Task: estimate the rSCAN result for the (010) surface of HfO2 (Pca21) (5.1 Å film).
Answer: ionization energy 7.61 eV

Q: What does PBE+D3(BJ) give for a 2D slab of Cl₄MgZn (No. 12) (N = 2 layers)?
A: The ionization energy is 7.85 eV.